Computed values

P42/nmc HfO<sub>2</sub> with 1.56% of the anion sites occupied by N and 1.56% by H, no external stress, supercell composition Hf<sub>32</sub>O<sub>62</sub>NH by HSE06 on r²SCAN+rVV10 geometries (remark: not checked against measurements) -> top of the occupied states relative to that of the polar Pca2_1 phase, anion-aligned 0.09 eV, conduction-band offset relative to the polar Pca21 phase (anion-aligned) 0.14 eV